Calculated properties

LuAu (Cmcm) | PBE | calculated bandgap: 0.00 eV [experiment: LuAu (CsCl type, Pm-3m): band gap 0 eV (a metal, no gap)]
SrSeO3 (P21/c) | PBE | ΔE_f: -1.89 eV/atom [experiment: SrSeO3 (phase not stated): formation enthalpy -2.172 eV/atom (298 K)]